First-principles data

PdPtSb2 (P-3m1), (10-10) surface, thickness t = 3.6 Å by v2-sregTM -> work function 5.14 eV